ωB97M-V/C-PCM//B3LYP-D4 gives the aqueous cleavage of the Si-O bond of Si(CH3)3-OSi(OH)3 (a cluster model of a silylated oxide or low-k film) by HF with H3O⁺ (3 further explicit waters, etchant at 1 mol/L, its parts already together, direct path with no adduct) (remark: this method missed its lab check) a complexation free energy at 25 °C (reactant complex minus separated reactants) of 27.0 kJ mol⁻¹, a G_rel of the TS (Si–F formation + Si–O scission + 3 H transfers, 25 °C, zero at isolated reactants) of 96.1 kJ mol⁻¹ and a ΔG of the product complex vs. separated reactants (25 °C) of 15.0 kJ mol⁻¹.